First-principles data

We ran BEEF-vdW on rev-vdW-DF2 geometries on an ordered monolayer of the aminosilane C14H16F17NSi (O-H* + R-SiMe2(NMe2) → O-SiMe2R* + HNMe2, R = 1H,1H,2H,2H-perfluorodecyl) on 4H-SiC(0001) surface with 1 ML OH (one per outermost Si atom) (2.04 molecules per nm², 1 per cell) (remark: not checked against measurements; on the hexagonally stacked one of this polytype's two terraces; the reference surface relaxed to a lower form) and found that its grafting energy per molecule from the vapour onto the ungrafted surface (favourable when negative) is -0.92 eV.
We ran HSE06 on r2SCAN+rVV10 geometries on Hf0.5Zr0.5O2 + 3.12 at.% Sr + 6.25 at.% Ta (cation basis), orthorhombic Pbca, antipolar (stress-free, one quasi-random Zr15Hf14Ta2SrO64 cell) (remark: not checked against measurements) and found that its ΔE relative to the polar Pca2_1 phase is -11.2 meV per formula unit.
We ran r2SCAN+rVV10 on a surface Al atom (bonded to 3 O, and to N of the adsorbate; 0.2 Å below the adsorbate-free surface's top heavy atom) beside intact adsorbed HNMe2 on Al2O3 (amorphous, bare surface) (coverage 0.90 per nm²) (remark: one small patch, and a learned potential made the glass) and found that its shortest Al–O bond is 1.70 Å, its longest Al–O bond is 1.80 Å and its Al–N bond length to the adsorbate is 1.99 Å.
When the V_Nb–F complex in NbN [P-6m2] (F next to 2 Nb and 4 N) is calculated with r2SCAN (remark: not checked against measurements), the binding energy of interstitial fluorine to the vacancy excluding ZPE (positive for attraction) is 2.74 eV and the interstitial F–vacancy binding energy including zero-point energy (positive = attractive) is 2.76 eV.
We ran harmonic transition-state theory on r2SCAN+rVV10//rev-vdW-DF2 on the reaction Ir(EtCp)(cod)* → Ir(cod)* + (EtCp)* on Ir(211) precovered with 1.1 (EtCp) per nm² (1.82 nm² cell, cod: 1,5-cyclooctadiene) (remark: the same calculation in rev-vdW-DF2 missed its lab check on clean surfaces' barriers; the barrier may be far too high, as the path may not begin at the reactant's lowest pose; the layer rearranges into a higher form than its reference, and a lower one may exist; the search may have missed a lower arrangement of the layer; the path may rise further; any barrier to entering the layer is left out; only an estimate, as no saddle converged; may be too fast, as any rise to the separated fragments isn't counted) and found that its common logarithm of the reaction probability per surface collision from the gas phase at 300 °C, layer blocking not included is 0.0.
When the reaction Mg* + PEt3(g) → Mg(PEt3)* at a top Mg atom (originally bonded to 5 F) on (110)-oriented MgF2 surface (1.58 nm² cell) is calculated with r2SCAN+rVV10 (remark: not checked against measurements), the ΔE of ligand uptake is -1.69 eV.
We ran HISS on N on O's site in hexagonal La2O3 [P-3m1] (net spin 0 μB at charge +7 and 1 μB at charge +6, in a metastable form at charge +6) (remark: it has rearranged away from the named sites; one charge is never the lowest (negative U); an unsure charge correction; such barriers missed their lab check, and real ones can be far lower) and found that its Marcus activation energy for electron capture by the defect in charge state +7 is 0.03 eV.
When Y on Bi's site in rhombohedral Bi2Se3 [R-3m] is calculated with r2SCAN+rVV10, the nearest-neighbour Y–Se distance, charge state 0 is 2.86 Å and the Y displacement from the ideal lattice site, charge state 0 is 0.12 Å.
We ran LDA on rutile-phase TiO2 containing 4 Zn and 8 Ta in place of Ti atoms per 12 formula units (lowest arrangement found, stress-free, space group P42/mnm, the ideal rutile cell's axes a ≤ b) (remark: not checked against measurements) and found that its unit-cell dimension a is 4.701 Å, its b is 4.701 Å, its lattice constant c is 3.032 Å and its V_cell/Z is 33.51 Å^3.
We ran PBEsol on the band of the bend of OH bonded to two Hf (the higher in wavenumber of 2 such; one mode per cell) at the reacting site before the step O-H* + O-MoO2Cl* → (O)2MoO2* + HCl (earlier: MoO2Cl2 binds at O-H and loses Cl as HCl) on hydroxyl-covered monoclinic HfO2(001) with 7.6 bridged OH groups per nm² (1.1 nm² cell) (remark: not checked against measurements; rough, from few k-points) and found that its IR band intensity per simulation cell (sum over both field directions parallel to the surface) is 140 km/mol.
We ran rev-vdW-DF2 on the band of the bend of SH bonded to Mo (one mode per cell) at the reacting site after the step O-MoOCl3* + H2S → O-MoOCl2(SH)* + HCl (earlier: MoOCl4 binds at O-H and loses Cl as HCl) on α-cristobalite SiO2(101) with a single-silanol density of 4.9 nm⁻² (1.6 nm² cell) (remark: not checked against measurements; the product may have lower forms; less sure, as it couples to atoms that were held) and found that its IR intensity per cell from the dynamic dipole normal to the surface is 1.5 km/mol.
When the etch step *NH + HCl(g) → Cl (held as an anion, near the surface but with no covalent bond to it) + *NH-H (HCl splitting its H-Cl bond) on NH2- and H-covered (10-10) face of AlN (one NH2 on each topmost aluminum, one H on each topmost nitrogen) (0.93 nm² cell) is calculated with HSE06-D3(BJ)//r2SCAN+rVV10, the computed HOMO–LUMO gap of the thin slab before the step, including surface states is 4.91 eV, the slab HOMO energy vs. vacuum before the reaction step is -5.93 eV and the vacuum-aligned LUMO level of the starting slab is -1.01 eV.